Computed values

Crystal  Space group  Functional  B$_0$ [GPa]
tetragonal Hf$_2$Si$_2$PI  P4mm  PET-OMAD-S (machine-learned potential)  59